formula; system; theory; remark; s-like net spin within the atom's PAW radius [electrons]; p-orbital spin population in the atom's PAW sphere [electrons]; n_d↑ − n_d↓ in the atom's PAW sphere [electrons]
amorphous InGaZnO4 of low density (5.24 g/cm³); "In atom (neighbours O at 2.02, 2.06, 2.14, 2.18 and 2.31 Å; nearest metal Ga at 3.02 Å; 4.73 Å from the defect) at an O vacancy (charge +1; the missing O was bonded to 2 Ga and 1 Zn; nearest metals Ga at 1.8 Å, Zn at 2.1 Å, Ga at 2.7 Å, Zn at 3.1 Å and Zn at 3.6 Å)"; HSE06 on r2SCAN geometries; "a learned potential made the glass; this form is never the stable one in HSE06"; 0.001; 0.001; 0.001